Simulation summary

a-InGaZnO (In:Ga:Zn = 1:3:2), O atom (of a hydroxyl; neighbours Zn at 2.08 Å (which has 4 O), Zn at 2.08 Å (4 O), In at 2.17 Å (6 O); H at 0.987 Å; 0.99 Å from the defect) at interstitial H (charge +1; as a hydroxyl; nearest metals Zn at 2.5 Å, Zn at 2.5 Å, In at 2.6 Å, In at 2.7 Å and In at 2.8 Å), convolved with a 1 eV broadening function, energies calibrated on the observed peak of ZnO; LAK with a full core hole on r2SCAN geometries (remark: not checked against measurements; a learned potential made the glass); O K-edge peak absorption cross section (single peak): 1.46 Mb